{"formula": "gas-phase dissociative ionization e⁻ + AsH2(NMe2) → AsH2⁺ + NMe2 + 2 e⁻", "xc": "CCSD(T)//ωB97X-D3(BJ)", "remark": "not checked against measurements", "0 K thermochemical threshold energy [eV]": 11.65}